NbHfSi2As2 (P4mm) | r²SCAN | per-atom electron population of the occupied Hf(5d) states: 3.2 | band center ε_5d − EF of occupied Hf states: -2.87 eV | per-atom electron population of the occupied Nb(4d) states: 4.4 | band center ε_4d − EF of occupied Nb states: -2.88 eV | per-atom electron population of the occupied Si(3p) states: 2.8 | per-atom electron population of the occupied As(4s) states: 1.6
Ti4Nb2C3P3 (C2/c) | r²SCAN | minimum titanium–carbon bond distance d_min: 2.16 Å | minimum niobium–carbon bond distance d_min: 2.19 Å | minimum titanium–phosphorus bond distance d_min: 2.50 Å
ZnPt3Y2Si4 (P-4m2) | r²SCAN | Y 4d partial density of states at the Fermi level per eV per Y atom: 0.42 | Pt 5d partial density of states at the Fermi level per eV per Pt atom: 0.15 | Zn 3d partial density of states at the Fermi level per eV per Zn atom: 0.013 | Si 3p partial density of states at the Fermi level per eV per Si atom: 0.23
CuCo2Y2 (Immm) | r²SCAN | maximum spin moment within an atomic sphere: 1.46 μ_B
MnFe3 (I4/mmm) | r²SCAN | unscreened intraband plasma energy: 4.66 eV | ħω of the lowest plasmon: 8.82 eV | −ε1/ε2 at 633 nm: 0.02 | solar absorptance αs (opaque): 39 % | light transmittance τv of a 10 nm layer: 32 % | spectral width of the indefinite-permittivity range: 0.00 eV
Ni2RhSe4 (Imma) | r²SCAN | total magnetic moment per atom: 0.02 μB per atom
CsNp2F8 (C2/m) | r2SCAN+U | unsigned on-site spin magnetic moment (Np, w/ SOC): 2.95 μ_B | total spin moment M_spin with spin–orbit coupling (SOC): 6.74 μB per formula unit
KYCrCl6 (C2/c) | r2SCAN+U+rVV10 | chromium electric field gradient (Vzz): -7.91 ×10²¹ V/m² | asymmetry parameter of the electric field gradient at Cr: 0.00 | magnitude of e²qQ/h at the Cr site: 28.7 MHz | maximum chromium nuclear quadrupole resonance (NQR) frequency: 14.3 MHz
AuZr4N2 (Cmcm) | r²SCAN | 450 nm reflectance: 45 % | 550 nm reflectance: 49 % | 633 nm reflectance: 54 % | 650 nm reflectance: 54 %
YIrO4 (P21/c) | r²SCAN | average electron effective mass: 2.70 m0
CrNaGe2O6 (C2/c) | r2SCAN+U | band gap pressure coefficient: 32.7 meV/GPa | theoretical V(dE_g/dV): -3.05 eV | d ln M/d ln V: 0.08 | bulk modulus of elasticity: 93.4 GPa
Ga3MnLa3 (C2/m) | r²SCAN (remark: metallic, and in good metals electrons carry most of the heat) | B/G: 1.92 | P-wave velocity VP: 3.72 km/s | vt: 2.06 km/s | mean acoustic wave velocity: 2.30 km/s | Debye temp.: 231 K | minimum lattice thermal conductivity κ_min: 0.50 W/(m K)